Computed values

| Crystal | Space group | Case | Method | Result |
|---|---|---|---|---|
| Mg3Ir2P2 | Cmcm | (112) surface | DFT-r2SCAN | surface energy 1.20 J/m² |
| orthorhombic CaNb<sub>2</sub>O<sub>4</sub> | Pbcm | - | DD-r²SCANH with spin-orbit coupling | excess of the least direct gap over the band gap by DD-r2SCANH 0.27 eV |
| orthorhombic Ca<sub>3</sub>Al<sub>2</sub>Si<sub>2</sub> | Immm | - | DFT-r2SCAN | density 2.23 g/cm³; energy above competing phases 6 meV/atom; cohesive energy 3.75 eV/atom; states at Fermi level 0.24 per eV per atom |
| hexagonal Ti<sub>4</sub>Al<sub>3</sub> | P6/mmm | (10-10) surface plane | DFT-r2SCAN | surface energy 2.09 J/m² |